[PBEsol+DMFT] tetragonal Ni7GaAs2 (I4/mmm), under biaxial strain of +1% in the (001) plane: max. long-lived d moment (PM state) = 0.081 μ_B, largest instantaneous d-shell moment m_inst = 0.999 μ_B, mass enhancement m*/m = 1.404